First-principles data

Ru(Me-amd)(CO) adsorbed on Ru(0001) precovered with 9.8 O per nm², 1.02 nm² cell, Me-amd: N,N'-dimethylacetamidinate
functional: r2SCAN+rVV10//rev-vdW-DF2
remark: the same calculation in rev-vdW-DF2 missed its lab check on clean surfaces; it binds differently on the clean surface
change in E_ads with respect to the pristine surface (positive = less strongly bound): 1.51 eV